Simulation summary

Calculations on Ti2AuGa (P4/mmm) with r2SCAN meta-GGA yield an absorption of a small sphere in water (400 to 700 nm) of 16 μm²/μm³ and an absorption of a small sphere in water (700 to 1350 nm) of 5.9 μm²/μm³.

With r2SCAN+rVV10 shifted to the HSE06 gap, we obtain for C15H17NO3 (P2_1) a refractive index at long wavelengths of 1.67, an electronic permittivity of 2.80, a refractive index at 589 nm of 1.70, a birefringence at long wavelengths of 0.115, a birefringence at 589 nm of 0.127 and a Abbe number of 34.

With r2SCAN meta-GGA, we obtain for ScMg3Cu8 (R3m) a volume of 14.2 Å³/atom.

With r2SCAN+rVV10, we obtain for Y6SnSi2Te3 (C2/m) an elastic constant (C11) of 140 GPa, an elastic constant (C12) of 21.3 GPa, an elastic constant (C13) of 25.9 GPa, an elastic constant (C22) of 111 GPa, an elastic constant (C23) of 56.6 GPa and an elastic constant (C33) of 108 GPa.

With r2SCAN meta-GGA, we obtain for NaRbSb2O4 (C2) an energy above hull of 29 meV/atom, a cohesive energy of 3.89 eV/atom, a density of 4.24 g/cm³ and a formation energy with spin-orbit coupling of -1.595 eV/atom.

With r2SCAN meta-GGA, we obtain for BaAg4Si2 (Cmmm) an interband ε2 (3 eV) of 9.2 and an interband ε2 (5 eV) of 5.5.

With r2SCAN+rVV10, we obtain for CH3N2ORb (Pbca) an electron mass (along a) of 0.61 m_e, an electron mass (along c) of 0.62 m_e and an electron mass (along b) of 0.83 m_e.

With r2SCAN+rVV10, we obtain for SrGa2Sb2 (R-3m) a permittivity at 633 nm (ε1) of 20 and a permittivity at 633 nm (ε2) of 10.